| crystal | symmetry | system | functional | result |
|---|---|---|---|---|
| hexagonal WSi2 | P6222 | biaxial ε∥ = +0.8%, (0001) plane | DFT (PBE) | relative change in the (0001) interplanar spacing -0.547 % |
| low quartz (SiO2) | - | biaxial ε∥ = +1.2%, (0001) plane | PET-OMAD-S+D3(BJ) (machine-learned potential) | strain energy 0.893 meV/atom; ⟨σ∥⟩ (tension positive) 0.969 GPa |